{"formula": "As2 Cd1 Sn1", "sg": "No. 115", "experiment": "As2 Cd1 Sn1 (I-42d): Young's modulus = 75 GPa", "xc": "PBEsol", "shear modulus (Hill average) [GPa]": 22.54, "Young's modulus (Hill average) [GPa]": 59.48, "elastic constant C11 [GPa]": 87.60, "elastic constant C12 [GPa]": 31.29, "elastic constant C13 [GPa]": 45.09, "elastic constant C33 [GPa]": 76.14}
{"formula": "Hg3 Mg1 S2 Se4 Zn2", "sg": "No. 1", "xc": "PBEsol", "shear modulus (Hill average) [GPa]": 18.71, "Young's modulus (Hill average) [GPa]": 50.61, "highest zone-centre vibration of the computed cell [cm⁻¹]": 330.4, "energy of mixing from Mg2ZnSSe2 and Hg2ZnSSe2 in the Imm2 structure [meV/atom]": 2.511, "Poisson's ratio (Hill average)": 0.353, "longitudinal speed of sound in a polycrystal [km/s]": 3.601}